Calculated properties

B on Si's site next to C on N's site in beta-Si3N4 [P63/m] (charge +1, spin 1/2, on the N site with 3 Si at a mean 1.73 Å, about C1 symmetry, nucleus: N with 3 Si at 1.73 to 1.74 Å, 2.77 Å from the atom with the most spin) was studied in HSE06, where its isotropic ¹⁴N hyperfine coupling a equals 9.43 MHz, its axial ¹⁴N hyperfine coupling b (A∥ = a + 2b) equals 2.35 MHz, its quadrupole coupling eQVzz/h of ¹⁴N equals -2.20 MHz, its field-gradient asymmetry η equals 0.14, its net spin on the atom (in its Voronoi cell) equals 0.042 electrons and its net s spin on the atom (in its PAW sphere) equals 0.004 electrons.

A carbon interstitial in aluminum nitride (charge 0, spin 1, about Cs symmetry, nucleus: N with 4 Al at 1.86 to 1.90 Å, 2.98 Å from the atom with the most spin, mean of 2 alike) was studied in PBEsol on HSE06 geometries (remark: the ground state is unsure), where its isotropic ¹⁴N hyperfine coupling a equals 4.77 MHz, its axial ¹⁴N hyperfine coupling b (A∥ = a + 2b) equals 0.83 MHz, its quadrupole coupling eQVzz/h of ¹⁴N equals -0.42 MHz and its net spin on the atom (in its Voronoi cell) equals 0.032 electrons.

Within PBEsol on HSE06 geometries, a nitrogen–gallium divacancy in gallium nitride (charge -1, spin 1/2, about C1 symmetry, nucleus: N with 4 Ga at 1.95 to 1.96 Å, 2.98 Å from the atom with the most spin) is found to have an isotropic ¹⁴N hyperfine coupling a of 3.18 MHz, an axial ¹⁴N hyperfine coupling b (A∥ = a + 2b) of 2.17 MHz, a quadrupole coupling eQVzz/h of ¹⁴N of -0.09 MHz and a net spin on the atom (in its Voronoi cell) of 0.040 electrons.